DFT results

amorphous InGaZnO4, O atom (neighbours Ga at 1.93 Å (which has 4 O), Ga at 1.99 Å (5 O), Zn at 2.11 Å (5 O), In at 2.17 Å (3 O); 3.02 Å from the defect) at an O vacancy holding one H (charge 0; as H on metal; the missing O was bonded to 1 In and 3 Zn; nearest metals In at 1.6 Å, Zn at 2.2 Å, Zn at 2.3 Å, Zn at 3.0 Å and In at 3.2 Å) by HSE06 on r2SCAN geometries (remark: not checked against measurements; a learned potential made the glass; it may ionize in a larger cell; this form is never the stable one in HSE06) → isotropic hyperfine interaction constant of the ¹⁷O nucleus -45.5 MHz, principal value of A(¹⁷O) with the smallest magnitude -36.9 MHz, principal value of A(¹⁷O) with the second-largest magnitude -37.1 MHz, principal ¹⁷O hyperfine coupling constant of largest magnitude -62.5 MHz